## baddeleyite-type HfO2, point defect H_i
r2SCAN results
metastable transition level above valence band (+1/0): 4.51 eV
metastable transition level above valence band (0/-1): 1.98 eV

## monoclinic ZrO2 in P21/c, Ca on Zr's site next to Cl on O's site
r2SCAN results
metastable transition level above valence band (0/-1): 0.34 eV